First-principles data

Crystal, Space group, Case, Theory, Remark, Result
La2Zr2O7, Fd-3m, -0.5% uniaxial strain along [111], PET-OMat-S (machine-learned potential), -, E_strained − E_unstrained 0.249 meV per atom; axial stress under uniaxial loading (tensile positive) -1.098 GPa
Ru7Rh3, P3m1, "+3% biaxial strain in the (10-10) plane, other dimensions held", PET-MAD-S 1.6 (machine-learned potential), -, E_strained − E_unstrained 44.74 meV per atom; avg. in-plane stress (+ = tension) 16.66 GPa
SnZnPAs, #25, [010] axis strained uniaxially by +0.5%, DFT-PBE, -, E_strained − E_unstrained 0.161 meV per atom; axial stress under uniaxial loading (tensile positive) 0.464 GPa
InB2P3, #146, "+2% biaxial strain parallel to (11-20), zero out-of-plane strain", MACE-MPA-0+D3(BJ) (machine-learned potential), -, E_strained − E_unstrained 8.520 meV per atom; avg. in-plane stress (+ = tension) 3.967 GPa
TlCsF3, #225, biaxially strained by +0.8% in the (110) plane, DFT-PBEsol, -, E_strained − E_unstrained 0.260 meV per atom; avg. in-plane stress (+ = tension) 0.293 GPa
HfTiGe2Si2, F222, -2% uniaxial strain along [100], PET-OMat-S (machine-learned potential), -, E_strained − E_unstrained 4.830 meV per atom; axial stress under uniaxial loading (tensile positive) -4.909 GPa
alpha-quartz SiO2, P3221, +3% biaxial strain in the (0001) plane, r2SCAN+D3(BJ)-ATM, -, E_strained − E_unstrained 6.311 meV per atom; avg. in-plane stress (+ = tension) 2.550 GPa
filled skutterudite Fe4LaP12, -, "+1% biaxial strain parallel to (001), zero out-of-plane strain", MACE-MPA-0 (machine-learned potential), -, E_strained − E_unstrained 3.712 meV per atom; avg. in-plane stress (+ = tension) 4.110 GPa
Ti2ZrHfSi4, #6, [010] axis strained uniaxially by -1.5%, PET-OMAD-S (machine-learned potential), -, E_strained − E_unstrained 1.987 meV per atom; axial stress under uniaxial loading (tensile positive) -2.700 GPa
AlSc2YN4, #10, "-4.5% strain along [010], no Poisson relaxation", DFT-PBEsol, -, E_strained − E_unstrained 32.04 meV per atom; axial stress under uniaxial loading (tensile positive) -20.59 GPa
TiV2HfSi8, #8, biaxially strained by +0.5% in the (001) plane, MACE-MPA-0 (machine-learned potential), -, E_strained − E_unstrained 0.479 meV per atom; avg. in-plane stress (+ = tension) 1.066 GPa
SnGe3Se4, #12, biaxially strained by -1% in the (001) plane, WC, -, E_strained − E_unstrained 1.816 meV per atom; avg. in-plane stress (+ = tension) -1.263 GPa
MgHg2SeTe2, P3m1, +0.75% shear strain between [0001] and [11-20], DFT-PBE, -, E_strained − E_unstrained 0.067 meV per atom; shear stress σs 0.086 GPa
MoW3Nb4, #6, biaxially strained by -1.5% in the (001) plane, PET-MAD-S 1.6 (machine-learned potential), -, E_strained − E_unstrained 6.046 meV per atom; avg. in-plane stress (+ = tension) -3.884 GPa
8H-ZnS, -, biaxially strained by +2.4% in the (0001) plane, PET-OMat-S (machine-learned potential), -, E_strained − E_unstrained 10.34 meV per atom; avg. in-plane stress (+ = tension) 3.285 GPa
Ba2IrO4, I4/mmm, +3% uniaxial strain along [100], MACE-MPA-0 (machine-learned potential), -, E_strained − E_unstrained 3.725 meV per atom; axial stress under uniaxial loading (tensile positive) 2.390 GPa
Co2PtPdO4, #10, biaxially strained by +0.75% in the (010) plane, PET-MAD-S 1.6 (machine-learned potential), -, E_strained − E_unstrained 1.899 meV per atom; avg. in-plane stress (+ = tension) 3.973 GPa
SnCuAg2, #25, biaxially strained by -1.6% in the (001) plane, PET-OMAD-S (machine-learned potential), -, E_strained − E_unstrained 2.946 meV per atom; avg. in-plane stress (+ = tension) -1.733 GPa
HgCdBr2I2, #115, biaxially strained by -1.5% in the (001) plane, PBE+D3(BJ), -, E_strained − E_unstrained 1.086 meV per atom; avg. in-plane stress (+ = tension) -0.299 GPa
InScN2, #166, biaxially strained by +2% in the (10-10) plane, MACE-MPA-0 (machine-learned potential), -, E_strained − E_unstrained 8.626 meV per atom; avg. in-plane stress (+ = tension) 5.433 GPa
PtRhO4, #65, [010] axis strained uniaxially by +0.75%, MACE-MPA-0 (machine-learned potential), -, E_strained − E_unstrained 0.578 meV per atom; axial stress under uniaxial loading (tensile positive) 2.139 GPa
corundum V2O3, R-3c, +4.5% shear strain between [11-20] and [1-100], PET-OMat-S (machine-learned potential), -, E_strained − E_unstrained 4.102 meV per atom; shear stress σs 2.848 GPa
Sn2Cu3Ag3, #6, "+3% biaxial strain parallel to (001), zero out-of-plane strain", revPBE, doubtful, E_strained − E_unstrained 16.60 meV per atom
K5CuSe3, P-62m, "+1.5% biaxial strain in the (0001) plane, other dimensions held", PET-OMat-S (machine-learned potential), -, E_strained − E_unstrained 2.287 meV per atom; avg. in-plane stress (+ = tension) 0.642 GPa